Relaxed structures from a DFT study of Nb on Si's site at the C core of the 90° Shockley partial in SiC (F-43m)

They can include metastable forms and reference structures, such as a clean host or a free molecule. Learned potentials proposed many of the starting structures, and made any amorphous part.

The defect in the dipole's cell (C288NbSi287, charge +1), relaxed in r2SCAN:
576
Lattice="15.0888 -15.1411 0.0158 16.9147 15.1411 -0.0209 0 0 12.3218" pbc="T T T"
C 15.71 -12.928 0.014
Si 17.462 -12.284 0.014
C 12.053 -10.413 0.015
C 17.394 -10.399 0.009
Si 13.838 -9.775 0.012
C 8.44 -7.876 0.017
C 13.822 -7.883 0.008
Si 15.608 -7.254 0.006
C 15.643 -5.364 0.004
Si 22.688 -4.799 0.015
Si 6.601 -4.692 0.012
C 22.731 -2.915 0.013
C 27.841 -2.917 -0.002
C 6.526 -2.802 0.007
Si 2.881 -2.197 0.012
Si 14.032 -2.197 0.001
C 2.623 -0.309 0.033
C 14.293 -0.314 0.001
Si 0.827 0.322 0.002
Si 6.054 0.361 0.018
C 16.277 2.211 -0.005
C 27.263 2.168 0.01
Si 29.046 2.837 -0.003
Si 12.823 2.898 -0.003
C 18.152 4.733 -0.002
C 23.545 4.684 0.026
C 12.866 4.765 0.002
Si 25.344 5.343 0.001
Si 14.628 5.376 -0.001
Si 19.947 5.355 0.002
C 9.338 7.24 -0.007
C 14.636 7.255 0.002
C 19.966 7.253 0.001
Si 11.102 7.847 0.014
Si 16.402 7.883 -0.004
Si 21.754 7.889 0.007
C 11.078 9.713 0.039
C 16.366 9.77 -0.008
C 21.731 9.79 -0.003
Si 12.825 10.347 -0.002
Si 18.131 10.406 -0.008
C 18.036 12.296 -0.016
Si 14.471 12.9 -0.015
Si 24.488 -2.349 0.141
Si 10.914 0.501 0.137
Si 23.532 2.76 0.054
C 24.986 -0.53 0.53
C 26.429 -0.519 1.201
Si 8.815 0.505 1.166
C 9.41 -2.731 1.449
C 20.03 -10.368 1.53
Si 16.509 -9.771 1.549
C 11.129 -7.884 1.549
C 16.49 -7.885 1.546
C 21.773 -7.885 1.535
Si 12.93 -7.25 1.549
Si 18.261 -7.252 1.543
Si 23.543 -7.299 1.546
C 12.965 -5.351 1.548
C 18.289 -5.371 1.541
C 7.549 -5.295 1.549
Si 20.062 -4.757 1.542
Si 9.367 -4.658 1.509
Si 14.771 -4.728 1.545
C 20.143 -2.872 1.535
C 14.878 -2.836 1.546
Si 26.936 -2.357 1.527
Si 21.914 -2.278 1.546
Si 11.338 -2.15 1.526
Si 16.694 -2.204 1.536
C 22.158 -0.384 1.483
C 16.935 -0.318 1.523
Si 18.757 0.31 1.494
Si 30.218 0.308 1.507
C 3.261 2.228 1.536
C 13.647 2.22 1.538
C 18.959 2.199 1.525
C 8.449 2.319 1.466
Si 15.423 2.849 1.537
Si 20.789 2.806 1.529
Si 26.238 2.757 1.537
Si 4.985 2.903 1.517
Si 10.2 2.946 1.523
C 15.494 4.737 1.539
C 20.844 4.71 1.54
C 26.237 4.682 1.538
C 10.219 4.795 1.536
Si 6.696 5.399 1.506
Si 11.988 5.379 1.541
Si 17.273 5.367 1.538
C 17.291 7.258 1.538
C 22.666 7.254 1.549
Si 13.747 7.87 1.543
Si 19.071 7.89 1.539
C 13.715 9.752 1.542
C 19.042 9.786 1.536
Si 15.47 10.384 1.531
Si 20.822 10.431 1.536
C 15.383 12.268 1.517
Si 17.123 12.923 1.522
C 16.913 14.818 1.515
C 13.051 -12.94 1.556
Si 14.824 -12.293 1.556
C 14.737 -10.407 1.552
Si 11.13 -9.795 1.553
Si 7.542 -7.225 1.56
C 23.536 -5.451 1.552
Si 25.282 -4.849 1.615
C 3.827 -2.813 1.557
Si 5.613 -2.143 1.569
C 5.34 -0.257 1.615
C 11.756 -0.299 1.588
Si 3.488 0.343 1.566
Si 13.499 0.329 1.557
C 24.377 2.105 1.647
Si 22.649 5.332 1.565
C 11.988 7.244 1.552
C 25.241 -3.003 1.696
Si 23.901 0.227 1.843
C 9.092 -0.276 2.893
Nb 27.435 0.239 2.88
Si 8.602 -2.102 3.022
C 29.438 -0.384 3.05
Si 21.332 0.269 3.014
Si 7.579 2.947 3.014
C 7.58 4.802 3.041
C 15.717 -12.928 3.095
Si 17.47 -12.286 3.096
C 12.051 -10.412 3.095
C 17.395 -10.403 3.088
Si 13.842 -9.774 3.092
Si 19.151 -9.761 3.081
C 8.44 -7.878 3.098
C 13.823 -7.884 3.088
C 19.131 -7.889 3.081
Si 15.609 -7.254 3.086
Si 20.894 -7.276 3.078
Si 10.235 -7.225 3.086
C 15.645 -5.365 3.084
C 20.901 -5.417 3.081
C 10.256 -5.3 3.072
Si 22.665 -4.849 3.086
Si 12.081 -4.701 3.087
Si 17.43 -4.735 3.081
Si 6.652 -4.634 3.095
C 22.673 -3.02 3.083
C 27.857 -2.875 3.087
C 12.164 -2.804 3.095
C 17.532 -2.848 3.078
C 6.647 -2.668 3.093
Si 2.874 -2.199 3.091
Si 14.023 -2.19 3.089
Si 19.32 -2.225 3.073
C 2.632 -0.308 3.091
C 14.295 -0.307 3.109
C 19.543 -0.336 3.053
Si 0.838 0.321 3.079
Si 10.865 0.347 3.09
Si 16.102 0.324 3.082
C 11.015 2.238 3.058
C 16.284 2.212 3.075
C 21.655 2.157 3.092
C 27.217 2.256 3.092
C 5.823 2.351 3.069
Si 18.084 2.841 3.07
Si 29.066 2.842 3.077
Si 12.789 2.854 3.074
C 12.846 4.736 3.08
C 18.158 4.735 3.075
C 23.543 4.682 3.126
Si 25.344 5.341 3.091
Si 9.343 5.398 3.071
Si 14.617 5.362 3.079
Si 19.953 5.359 3.08
C 14.629 7.245 3.081
C 9.339 7.254 3.078
C 19.976 7.264 3.079
Si 11.107 7.846 3.097
Si 16.397 7.878 3.078
Si 21.77 7.907 3.085
C 11.091 9.705 3.12
C 16.362 9.767 3.075
C 21.763 9.83 3.076
Si 12.828 10.356 3.083
Si 18.128 10.403 3.074
C 18.031 12.294 3.067
Si 14.514 12.883 3.061
Si 6.017 0.501 3.217
Si 23.521 2.762 3.179
Si 24.351 -2.351 3.257
C 23.847 -0.512 3.72
Si 8.109 0.511 4.251
C 22.304 -0.502 4.397
C 8.439 2.321 4.549
C 13.048 -12.939 4.636
Si 14.823 -12.296 4.637
C 14.737 -10.408 4.633
C 20.03 -10.364 4.63
Si 11.147 -9.769 4.639
Si 16.508 -9.772 4.629
C 11.139 -7.868 4.626
C 16.488 -7.887 4.626
C 21.778 -7.88 4.618
Si 18.259 -7.255 4.622
Si 23.546 -7.285 4.634
Si 7.54 -7.225 4.639
Si 12.936 -7.244 4.627
C 12.971 -5.35 4.622
C 18.286 -5.376 4.622
C 23.544 -5.427 4.639
C 7.549 -5.298 4.634
Si 20.058 -4.768 4.619
Si 9.364 -4.66 4.624
Si 14.774 -4.728 4.623
C 20.134 -2.893 4.616
C 3.81 -2.832 4.626
C 14.884 -2.84 4.622
C 9.403 -2.733 4.62
Si 21.902 -2.33 4.606
Si 26.969 -2.302 4.64
Si 16.695 -2.204 4.618
Si 5.579 -2.144 4.63
C 26.721 -0.398 4.609
C 16.936 -0.319 4.618
Si 13.435 0.34 4.645
Si 18.736 0.315 4.598
Si 30.21 0.309 4.61
C 3.255 2.228 4.626
C 13.635 2.222 4.618
C 18.946 2.205 4.613
Si 15.421 2.846 4.614
Si 20.769 2.822 4.617
Si 4.981 2.909 4.622
Si 10.194 2.901 4.596
C 15.492 4.735 4.618
C 20.837 4.721 4.625
C 26.27 4.735 4.636
C 10.216 4.768 4.606
Si 22.642 5.345 4.648
Si 6.7 5.4 4.592
Si 11.983 5.369 4.622
Si 17.273 5.364 4.616
C 11.987 7.238 4.633
C 17.289 7.254 4.618
C 22.663 7.261 4.63
Si 13.747 7.866 4.622
Si 19.07 7.885 4.619
C 13.717 9.747 4.621
C 19.038 9.779 4.614
Si 15.471 10.385 4.619
Si 20.817 10.422 4.615
C 15.384 12.273 4.614
Si 17.127 12.927 4.611
C 16.925 14.823 4.607
Si 25.3 -4.83 4.677
C 25.28 -2.97 4.729
Si 11.295 -2.152 4.651
C 5.167 -0.283 4.684
C 11.575 -0.268 4.693
Si 3.426 0.335 4.652
C 24.549 2.153 4.742
Si 26.315 2.848 4.673
Si 24.952 0.281 4.965
C 7.827 -0.284 5.961
Si 21.502 0.262 6.042
Si 19.332 -2.221 6.148
Si 8.321 -2.136 6.094
C 19.629 -0.338 6.096
C 29.369 -0.34 6.139
Si 16.09 0.323 6.149
Si 27.582 0.278 6.12
C 21.685 2.16 6.134
C 5.875 2.256 6.146
Si 7.589 2.934 6.102
C 7.579 4.79 6.127
Si 9.344 5.386 6.145
Si 14.481 12.902 6.149
C 15.715 -12.926 6.18
Si 17.465 -12.283 6.177
C 12.054 -10.411 6.176
C 17.396 -10.397 6.17
Si 13.839 -9.774 6.174
Si 19.15 -9.742 6.163
C 8.439 -7.871 6.182
C 13.823 -7.881 6.169
C 19.137 -7.869 6.162
Si 15.609 -7.253 6.167
Si 20.906 -7.256 6.159
Si 10.239 -7.234 6.168
C 15.644 -5.363 6.165
C 20.927 -5.381 6.163
C 10.271 -5.325 6.152
Si 22.698 -4.789 6.178
Si 6.601 -4.692 6.174
Si 12.09 -4.712 6.163
Si 17.431 -4.734 6.162
C 22.753 -2.9 6.177
C 27.852 -2.917 6.169
C 6.526 -2.802 6.169
C 12.194 -2.822 6.16
C 17.536 -2.845 6.158
Si 2.882 -2.196 6.178
Si 14.032 -2.196 6.162
C 2.629 -0.309 6.203
C 14.292 -0.313 6.162
Si 0.834 0.323 6.182
Si 6.054 0.361 6.18
C 16.276 2.212 6.156
C 27.266 2.165 6.172
C 11.071 2.347 6.152
Si 18.076 2.843 6.152
Si 23.529 2.769 6.231
Si 29.05 2.839 6.165
Si 12.823 2.898 6.158
C 18.152 4.733 6.159
C 23.544 4.69 6.19
C 12.866 4.765 6.163
Si 25.342 5.35 6.177
Si 14.628 5.377 6.16
Si 19.947 5.356 6.164
C 9.34 7.242 6.154
C 14.636 7.257 6.162
C 19.966 7.254 6.162
Si 11.103 7.849 6.176
Si 16.402 7.884 6.16
Si 21.754 7.89 6.168
C 11.082 9.716 6.201
C 16.367 9.77 6.159
C 21.731 9.791 6.158
Si 12.829 10.348 6.164
Si 18.132 10.406 6.156
C 18.037 12.296 6.153
Si 24.519 -2.324 6.324
Si 10.914 0.501 6.298
C 25.053 -0.496 6.769
Si 8.815 0.505 7.327
C 26.582 -0.493 7.482
C 9.41 -2.731 7.61
C 22.162 -0.381 7.639
C 8.449 2.319 7.627
C 13.053 -12.934 7.715
Si 14.819 -12.292 7.718
C 14.738 -10.405 7.713
C 20.031 -10.367 7.692
Si 11.13 -9.798 7.718
Si 16.508 -9.77 7.71
C 11.129 -7.884 7.71
C 16.49 -7.884 7.706
C 21.775 -7.883 7.696
Si 12.93 -7.251 7.71
Si 18.261 -7.251 7.704
Si 23.545 -7.296 7.707
Si 7.541 -7.222 7.723
C 12.965 -5.351 7.708
C 18.29 -5.37 7.702
C 23.541 -5.447 7.714
C 7.549 -5.293 7.711
Si 20.064 -4.755 7.702
Si 9.367 -4.657 7.671
Si 14.771 -4.728 7.706
C 20.146 -2.87 7.695
C 3.828 -2.813 7.72
C 14.877 -2.836 7.707
Si 21.918 -2.274 7.706
Si 26.963 -2.332 7.715
Si 16.693 -2.204 7.697
Si 5.613 -2.143 7.732
Si 11.338 -2.15 7.687
C 11.756 -0.299 7.749
C 16.933 -0.318 7.684
Si 3.49 0.344 7.732
Si 13.499 0.329 7.718
Si 18.755 0.311 7.655
Si 30.184 0.313 7.688
C 3.263 2.229 7.699
C 13.647 2.22 7.699
C 18.957 2.199 7.685
Si 26.259 2.737 7.722
Si 15.423 2.85 7.698
Si 20.787 2.807 7.691
Si 4.985 2.904 7.679
Si 10.2 2.946 7.684
C 15.494 4.737 7.7
C 20.843 4.711 7.702
C 26.24 4.672 7.704
C 10.219 4.795 7.697
Si 22.647 5.335 7.729
Si 6.697 5.401 7.667
Si 11.989 5.379 7.702
Si 17.273 5.367 7.699
C 11.989 7.243 7.713
C 17.291 7.258 7.701
C 22.665 7.256 7.711
Si 13.747 7.87 7.704
Si 19.071 7.89 7.701
C 13.715 9.749 7.706
C 19.042 9.786 7.699
Si 15.466 10.391 7.698
Si 20.823 10.431 7.698
C 15.374 12.279 7.689
Si 17.115 12.928 7.69
C 16.892 14.821 7.688
Si 25.289 -4.842 7.779
C 5.341 -0.257 7.778
C 24.377 2.112 7.814
C 25.262 -2.996 7.865
Si 23.902 0.237 8.022
C 9.092 -0.276 9.054
Si 27.403 0.27 9.122
C 17.394 -10.403 9.249
Si 19.15 -9.761 9.242
C 13.822 -7.887 9.248
C 19.13 -7.889 9.242
Si 15.607 -7.255 9.246
Si 20.893 -7.277 9.238
Si 10.235 -7.227 9.247
C 15.644 -5.366 9.244
C 20.9 -5.419 9.241
C 10.256 -5.301 9.233
Si 22.665 -4.851 9.246
Si 12.08 -4.702 9.248
Si 17.429 -4.736 9.241
C 22.67 -3.024 9.24
C 17.531 -2.848 9.237
Si 14.023 -2.19 9.25
Si 19.319 -2.225 9.232
Si 8.602 -2.102 9.183
C 19.541 -0.336 9.212
C 29.277 -0.336 9.181
Si 0.827 0.323 9.239
Si 16.101 0.323 9.243
Si 21.331 0.268 9.172
C 11.015 2.237 9.219
C 16.283 2.212 9.236
C 27.241 2.167 9.228
C 5.824 2.351 9.231
Si 18.083 2.84 9.231
Si 29.033 2.824 9.227
Si 7.58 2.947 9.175
Si 12.789 2.854 9.234
C 12.846 4.735 9.241
C 18.157 4.734 9.237
C 7.58 4.801 9.202
Si 25.346 5.336 9.25
Si 9.342 5.397 9.232
Si 14.617 5.361 9.24
Si 19.953 5.359 9.241
C 14.629 7.244 9.242
C 9.338 7.251 9.239
C 19.976 7.264 9.24
Si 16.396 7.88 9.24
Si 21.769 7.908 9.246
C 16.361 9.769 9.237
C 21.763 9.83 9.238
Si 18.126 10.405 9.236
C 18.027 12.295 9.23
Si 14.466 12.914 9.219
C 15.715 -12.927 9.256
Si 17.467 -12.286 9.257
C 12.049 -10.42 9.254
Si 13.835 -9.779 9.251
C 8.44 -7.88 9.259
Si 6.652 -4.634 9.256
C 27.847 -2.903 9.259
C 12.164 -2.805 9.256
C 6.648 -2.668 9.255
Si 2.87 -2.198 9.253
C 2.625 -0.307 9.253
C 14.295 -0.307 9.27
Si 10.865 0.347 9.251
C 21.654 2.156 9.253
Si 23.522 2.764 9.34
C 23.542 4.685 9.288
Si 11.106 7.843 9.258
C 11.09 9.698 9.282
Si 12.825 10.354 9.25
Si 24.348 -2.352 9.412
Si 6.019 0.501 9.378
C 23.831 -0.517 9.858
Si 8.109 0.511 10.413
C 22.298 -0.507 10.554
C 26.717 -0.38 10.692
Si 30.153 0.31 10.74
C 8.439 2.321 10.711
C 13.036 -12.939 10.791
Si 14.811 -12.299 10.793
C 14.733 -10.41 10.793
C 20.029 -10.365 10.791
Si 11.148 -9.777 10.793
Si 16.504 -9.774 10.789
C 11.138 -7.872 10.786
C 16.486 -7.889 10.787
C 21.776 -7.883 10.779
Si 18.257 -7.257 10.782
Si 23.544 -7.288 10.794
Si 7.541 -7.226 10.798
Si 12.935 -7.246 10.787
C 12.971 -5.352 10.783
C 18.283 -5.378 10.782
C 23.54 -5.433 10.799
C 7.549 -5.298 10.795
Si 20.055 -4.771 10.779
Si 25.296 -4.834 10.834
Si 9.364 -4.66 10.785
Si 14.774 -4.729 10.784
C 20.128 -2.896 10.775
C 3.81 -2.832 10.786
C 14.884 -2.841 10.783
C 9.403 -2.734 10.781
Si 21.895 -2.335 10.761
Si 26.951 -2.277 10.782
Si 11.295 -2.153 10.812
Si 16.695 -2.205 10.779
Si 5.578 -2.144 10.791
C 5.167 -0.283 10.844
C 16.937 -0.319 10.778
Si 3.425 0.335 10.809
Si 13.435 0.34 10.806
Si 18.736 0.314 10.759
C 3.255 2.228 10.786
C 13.635 2.222 10.779
C 18.946 2.204 10.774
Si 15.421 2.846 10.775
Si 20.769 2.82 10.777
Si 26.329 2.815 10.794
Si 4.98 2.909 10.782
Si 10.195 2.901 10.758
C 15.492 4.734 10.779
C 20.837 4.72 10.786
C 26.275 4.715 10.785
C 10.215 4.767 10.767
Si 22.641 5.345 10.808
Si 6.698 5.398 10.753
Si 11.983 5.368 10.783
Si 17.273 5.363 10.777
C 11.986 7.235 10.794
C 17.289 7.254 10.778
C 22.662 7.261 10.791
Si 13.747 7.864 10.784
Si 19.069 7.885 10.78
C 13.716 9.741 10.784
C 19.038 9.779 10.774
Si 15.463 10.392 10.775
Si 20.817 10.422 10.776
C 15.368 12.286 10.766
Si 17.113 12.929 10.766
C 16.886 14.823 10.753
C 25.271 -2.98 10.885
C 11.575 -0.269 10.854
C 24.55 2.142 10.893
Si 24.958 0.257 11.073
C 7.827 -0.284 12.122
Si 21.504 0.258 12.201
Si 27.548 0.279 12.205
Si 19.148 -9.744 12.324
C 19.134 -7.872 12.323
Si 20.902 -7.26 12.32
Si 10.24 -7.236 12.326
C 20.92 -5.388 12.323
C 10.271 -5.326 12.313
Si 12.09 -4.713 12.323
Si 17.43 -4.735 12.323
C 12.194 -2.823 12.322
C 17.535 -2.846 12.319
Si 19.331 -2.223 12.308
Si 8.321 -2.137 12.255
C 19.63 -0.34 12.258
C 29.345 -0.341 12.306
Si 16.09 0.323 12.31
C 21.685 2.156 12.293
C 5.874 2.256 12.306
C 11.071 2.346 12.313
Si 18.076 2.842 12.313
Si 7.589 2.933 12.263
C 7.578 4.789 12.287
Si 9.343 5.384 12.306
